Crystal; Space group; System; Functional; Remark; Result
3C-SiC; -; gallium dopant on a carbon site, defect density 1e20 cm-3, +2 charge state, 3 unpaired spins, electron-phonon scattering not included; HSE06 (partly with r²SCAN force constants) + T-matrix and Boltzmann transport; "the same calculation in r2SCAN missed its lab check on dopants that give free carriers; the defect's scattering is probably a little low; leaves out scattering by the defect's spin or reorientation; may not be converged in the phonon mesh; from a small supercell, whose images affect the defect strongly"; "lattice contribution to the thermal conductivity at 200 K 284 W/m·K; lattice contribution to the thermal conductivity at 400 K 170 W/m·K; lattice contribution to the thermal conductivity at 600 K 124 W/m·K"
the reactant complex of the gas-phase protolysis TiCl4 + CH3OH → Ti(CH3O)Cl3 + HCl; -; singlet; ωB97X-D3(BJ); -; "H–Cl distance (bond formed in the reaction) 2.59 Å; Mayer bond index of the H-Cl bond that the reaction creates 0.02"
wurtzite Al0.67Sc0.33N with Ga on 16.7% of the cation sites; -; stress-free, one quasi-random Al24Sc16Ga8N48 cell, lowest unconstrained path found for polarization reversal in 48 formula units; DFT-r2SCAN; not checked against measurements; ferroelectric switching barrier 67.9 meV per formula unit
SiCH3 adsorbed on Si-terminated ZrSi2(021) (axes c < a < b); -; -; rev-vdW-DF2; -; "d_min(Si_ads-Si_surf) 2.42 Å; minimum bond length from adsorbed-species silicon to surface zirconium 2.96 Å; d(C–H) in the adsorbate 1.10 Å; d(C–Si) in the adsorbate 1.89 Å"
wurtzite GaN co-doped with Mg (16.7% of cation sites) and Si (16.7% of cation sites); -; (0001) growth plane, 0% biaxial strain, one quasi-random Ga₃₂Mg₈Si₈N₄₈ simulation cell, free of domain walls; r²SCAN+rVV10; not checked against measurements; "piezoelectric modulus e33 0.92 C/m²; piezoelectric modulus e31 -0.45 C/m²; piezoelectric modulus e15 -0.31 C/m²; e31,f -0.70 C/m²"
zinc-blende InSb; -; zinc in an interstitial position; DD-RSH-CAM; -; "shortest Zn–Sb bond length, q = +2 2.70 Å; shortest Zn–Sb bond length, q = +1 2.80 Å"
Ru(0001) with 4.0×10¹⁴ F/cm² on its terrace; -; etch step *RuO2F + *F → RuO2F2(g) (the Ru is an adatom, and takes F from the terrace), 1.01 nm² slab cell; RPBE//r²SCAN+rVV10; "not checked against measurements; a structure isn't fully relaxed"; "energy change to the adsorbed product in its lowest-energy binding mode found 0.57 eV; negative of the adsorption energy of the gaseous product in its most stable adsorbed form found 2.75 eV"
O interstitial in amorphous In-Ga-Zn-O (In:Ga:Zn = 3:2:1); -; at a site where it rests at charge 0 as a peroxide ion, with O bonded to Zn at 2.10 Å, In at 2.13 Å, In at 2.37 Å, and O bonded to Ga at 2.08 Å, In at 2.27 Å, In at 2.58 Å, Fermi level at the conduction band minimum, against ½O2; DD-PBE0; "a learned potential made the glass; not checked against measurements, and a related check on crystals missed; one site in one model"; "charged-state formation energy (q = 0) 1.02 eV; charged-state formation energy (q = -2) -1.20 eV"
grain-boundary Ru in fcc Cu (Σ9 asymmetric tilt, planes (111)/(1̄1̄5), axis [11̄0]); -; one segregated atom for every 1.00 nm² of boundary; DFT-PBEsol; only its sign in r2SCAN was checked against measurements; Rice-Wang strengthening energy per solute atom (positive = strengthening, negative = embrittling), solute left at its as-cleaved site 0.53 eV
the reaction 1/2 [RhCl(CO)2]2(g) + 1/4 [AlH(CH3)2]2(g) → Rh(s) + 1/2 Al(CH3)Cl2(g) + 2 CO(g) + 1/2 CH4(g); -; -; ωB97M(2) with measured sublimation enthalpies; the same calculation in ωB97M-V missed its lab check; ΔH_rxn(298 K) -0.17 eV
neutral He atom interacting with a second neutral He atom in vacuum; -; putative electronic ground state; scalar-relativistic r²SCAN; -; "ε_HOMO(R = 1.2 Å) -12.91 eV; ε_HOMO(R = 1.3 Å) -13.66 eV; ε_HOMO(R = 1.4 Å) -14.25 eV; ε_HOMO(R = 1.5 Å) -14.73 eV; ε_HOMO(R = 1.6 Å) -15.11 eV; ε_HOMO(R = 1.8 Å) -15.65 eV"
substitutional F on the O site in amorphous Ga-Zn-O (Ga:Zn = 1:1); -; O site with bonds to Ga (1.80, 1.83 Å) and Zn (1.95 Å) before defect formation, εF at the CBM, μ = ½E(F₂) and ½E(O₂); HSE06 (relaxed in HSE06); "a learned potential made the glass; not checked against measurements; one site in one model"; "charged-state formation energy (q = +1) -0.18 eV; charged-state formation energy (q = -1) 0.64 eV"
monoclinic HfO₂; P2₁/c; lithium dopant on a hafnium site, direction-averaged, q = -3, n_def = 1e20 cm⁻³, carrier-phonon scattering not included; r²SCAN + T-matrix and Boltzmann transport; "this method missed its lab check on dopants that give free carriers; the defect's scattering is probably a little low; the host's anharmonic force constants fit less well than usual; rough, as an atom is too loosely held to be harmonic"; "decrease in the lattice contribution to the thermal conductivity at 300 K 28 %; increase in inverse thermal conductivity at 300 K 30 m K/kW"
interstitial H in amorphous Ga-Zn oxide (Ga:Zn = 5:1); -; 174-atom sample no. 7; HSE06 (relaxed in HSE06) + transition-state theory with r²SCAN prefactors; "a learned potential made the glass; the activation energy is too high, to judge by measurements"; "log D (base 10, D in cm²/s) at 100 °C with EF pinned at the CBM and trapping in the -1 charge state -16.9; log D (base 10, D in cm²/s) at 200 °C with EF pinned at the CBM and trapping in the -1 charge state -13.6; log D (base 10, D in cm²/s) at 300 °C with EF pinned at the CBM and trapping in the -1 charge state -11.5; log D (base 10, D in cm²/s) at 400 °C with EF pinned at the CBM and trapping in the -1 charge state -10.0"
freestanding (100)-oriented tetragonal Hf₀.₅Zr₀.₅O₂ (P42/nmc) thin film with a thickness of 8 cation layers; -; indexed on a 3.6 × 3.6 × 5.2 Å cell, Hf and Zr in alternate planes, in-plane lattice relaxed, with areas as cut, bare; PBEsol on r²SCAN+rVV10 geometries; "not checked against measurements; the film left that phase as it relaxed, and what it became depends on the search"; "slab energy in excess of the bulk crystal divided by the total area of both surfaces 0.772 J/m2; energy with respect to the bulk monoclinic (P21/c) phase 330.1 meV per cation; magnitude of the vacuum potential step across the slab 0.00 eV"
clean Mo(110) surface; -; "C atom (in CO; bonded to O, and to 3 Mo of the surface) of reacted CO2 (split into O (on Mo) and CO (on Mo)), surface coverage 0.89 nm⁻²"; r²SCAN ΔSCF on r²SCAN+rVV10 geometries; "not checked against measurements; other products may be lower"; "C 1s CLS relative to C coordinated to 2 O in an isolated CO₂ molecule, with the pre-adsorption surface work function added -8.28 eV; C 1s binding-energy shift excluding final-state relaxation, with the pre-adsorption surface work function added (reference: C bonded to 2 O in gas-phase CO₂) -2.26 eV; core-hole screening part of ΔEB(C 1s) relative to C coordinated by 2 O in CO₂(g), with the adsorbate-free work function Φ added -6.02 eV"
N out-diffusion at the Ta(110) surface; -; 1.6 N/nm², subsurface (≤ 2.15 Å deep) → surface, most stable site of each; RPBE + harmonic transition-state theory on rescaled rev-vdW-DF2 geometries and vibrations; -; "lg(k/s⁻¹) at 200 °C 5.8; lg(k/s⁻¹) at 300 °C 7.1; lg(k/s⁻¹) at 400 °C 8.0"
InGaZnO₄ quenched into the amorphous state at 270 K ps⁻¹; -; "Ga atom (bonded to 4 O; 3.04 Å from the defect) at an O vacancy holding one H (charge -1; as H on metal; the missing O was bonded to 2 In and 1 Ga; nearest metals In at 1.8 Å, Ga at 2.1 Å, In at 2.4 Å, In at 3.5 Å and Ga at 3.5 Å)"; DFT-r2SCAN; "not checked against measurements; a learned potential made the glass; it may ionize in a larger cell; metals trap two of the electrons, and in HSE06 such forms are almost never as stable as charge +1; without the cell's charged background, about 0.2 eV higher per unit of positive charge; with the core hole its sign may differ"; "initial-state Ga 1s core-level binding energy shift relative to the Ga average in the defect-free film -0.07 eV; Ga 1s binding energy shift in the initial-state approximation, relative to the same atom without the defect -0.09 eV"
wurtzite AlN; -; magnesium–oxygen defect pair (Mg_Al–O_N), ground-state configuration in each charge state; DD-r²SCAN; not checked against measurements; "(0/+1) thermodynamic transition level above the valence band edge 0.57 eV; d(ET − EV)/dp, +1/0 level -6 meV/GPa; pressure coefficient of the (+1/0) transition level relative to the conduction band, as depth below the CBM 50 meV/GPa"
exposed (100) plane of ZrO₂ in the polar orthorhombic Pca21 structure; -; polar axis c, with water at a chemical potential of -1.5 eV from a free molecule's energy at 0 K, lowest termination found; r²SCAN+rVV10; this method missed its lab check; surface energy 1.46 J/m²
surface-fluorinated β-Ga₂O₃(010), 11.6 F nm⁻²; -; ligand transfer F* + AlCl(CH3)2 → CH3* + AlFCl(CH3), which hands CH3 to a top Ga atom (originally bonded to 3 F and 2 O), 1.37 nm² slab cell; rev-vdW-DF2//r²SCAN+rVV10; "r2SCAN+rVV10 missed its lab check on barriers; a higher saddle may lie on the way; the saddle covers only a later part of the step; the saddle may be that of another motion; the surface is metastable, as it has a lower form"; "barrier height measured from the initial state of the reaction path 0.07 eV; apparent activation barrier relative to the separated reactants -2.21 eV; effective barrier including desorption, defined as the largest rise from any state to a later state 1.28 eV"
substitutional Ti on one Si site 3.1 Å below the Si-terminated PtSi(011) surface; -; indexed with b < a < c; RPBE on rescaled rev-vdW-DF2 geometries; the same calculation in rev-vdW-DF2 missed its lab check on pure metals; "Ti-for-Si substitution energy vs. solid titanium and silicon -0.01 eV; impurity segregation energy, E(this site) − E(same site type 5.1 Å deep) -0.27 eV"
cleavage of the In–Sb bond by H₃PO₄ in water for the InCl₂(H₂O)-SbH₂ cluster model of InSb; -; pathway with the entering group first bound to the metal, at 1 M etchant with 3 more explicit waters; LC-ωPBE-D3(BJ)/SMD//B3LYP-D4; "this method missed its lab check; includes the metal's uptake of water; the metal may hold too few waters"; "ΔG of the reactant complex vs. separated reactants (25 °C) 14.1 kJ mol⁻¹; relative Gibbs energy of TS1 (In-O formation, 25 °C, separated reactants taken as zero) 16.4 kJ mol⁻¹; Gibbs free energy of the first intermediate (bond intact, new non-water ligand on the metal) relative to the separated reactants at 25 °C -12.6 kJ mol⁻¹; ΔG‡ of TS2 (2 H transfers) measured from the separated reactants at 25 °C 71.9 kJ mol⁻¹; G(INT2) − G(separated reactants) at 25 °C (bond intact, new non-aqua ligand on the metal) 17.6 kJ mol⁻¹; G_rel of the 3rd TS (In-Sb bond-breaking step, T = 25 °C, zero at isolated reactants) 31.8 kJ mol⁻¹"
interstitial C at the Σ9 (114)[1-10] symmetric tilt grain boundary in bcc W; -; one C atom per 0.21 nm² of boundary, pulled along its normal at 0 K with the lateral lattice held, 34-site bicrystal 4.5 Å across at its narrowest with boundaries 13 Å apart, strain counted from the clean bicrystal's length, tension positive; DFT-r2SCAN; not fully relaxed; "normal stress under 17.25% tensile strain 26.0 GPa; normal stress under 18% tensile strain 26.4 GPa"